| formula | space group | case | method | remark | result | measured |
|---|---|---|---|---|---|---|
| In4GaN2As3 | R3m | - | PET-MAD-S 1.6 (machine-learned potential) | - | lowest zone-center optical phonon frequency (negative if imaginary) 32.04 cm-1 | - |
| silicon (Si) | Ia3̄, #206 | (001) biaxial strain, ε = -1.5% | PBE | - | lowest zone-center optical phonon frequency (negative if imaginary) 153.4 cm-1 | - |
| InAlAsSb | Pmm2, #25 | (001) biaxial strain, ε = +0.5% | PET-MAD-S 1.6 (machine-learned potential) | - | lowest zone-center optical phonon frequency (negative if imaginary) 58.97 cm-1 | - |
| SnSrHf₂O₆ | P4/mmm, #123 | at 3 gigapascals | PBE | - | lowest zone-center optical phonon frequency (negative if imaginary) -138.2 cm-1 | - |
| Ba₂AgSb | Fm3̄m, #225 | (001) biaxial strain, ε = -1.5% | SevenNet-l3i5 (machine-learned potential) | - | lowest zone-center optical phonon frequency (negative if imaginary) 56.07 cm-1 | - |
| InAlPSb | P3m1 | on the lattice of GaAlPSb | LDA | - | lowest zone-center optical phonon frequency (negative if imaginary) -28.82 cm-1 | - |
| MgMnO2 | R-3m | - | PET-OMat-S (machine-learned potential) | not the ground state | lowest zone-center optical phonon frequency (negative if imaginary) 180.1 cm-1 | - |
| In₂GaAlS₆ | P6̄m2, #187 | at 2 gigapascals | PBEsol | - | lowest zone-center optical phonon frequency (negative if imaginary) -122.7 cm-1 | - |
| PdIrGe | P4/nmm, #129 | - | SevenNet-l3i5 (machine-learned potential) | - | lowest zone-center optical phonon frequency (negative if imaginary) 54.28 cm-1 | - |
| MgZnSe2 | P3m1 | +1.5% uniaxial strain along [0001] | PBEsol | - | lowest zone-center optical phonon frequency (negative if imaginary) 50.70 cm-1; mean high-frequency relative permittivity 5.990 | - |
| 4H-silicon carbide | - | - | PET-OMat-S (machine-learned potential) | - | lowest zone-center optical phonon frequency (negative if imaginary) 190.5 cm-1 | - |
| Ca2ScTaO6 | P4/mmm | - | MACE-MPA-0 (machine-learned potential) | - | lowest zone-center optical phonon frequency (negative if imaginary) -133.9 cm-1 | - |
| CaBe2CS | P3m1 | +3.6% biaxial strain in the (0001) plane, other dimensions held | SevenNet-l3i5 (machine-learned potential) | - | lowest zone-center optical phonon frequency (negative if imaginary) 151.8 cm-1 | - |
| Co₄NiSi₁₀ | Immm, #71 | - | MACE-MPA-0 (machine-learned potential) | - | lowest zone-center optical phonon frequency (negative if imaginary) 93.57 cm-1 | - |
| InGa₂N₂Sb | P3m1, #156 | - | PBE+D3 | - | lowest zone-center optical phonon frequency (negative if imaginary) 33.26 cm-1 | - |
| hexagonal yttrium oxide sulfide | - | - | PBEsol | - | lowest zone-center optical phonon frequency (negative if imaginary) 140.7 cm-1; mean high-frequency relative permittivity 5.234; isotropically averaged refractive index n(λ → ∞) 2.288; birefringence n_∥ − n_⊥ relative to the optic axis -0.022 | refractive index 2.16 |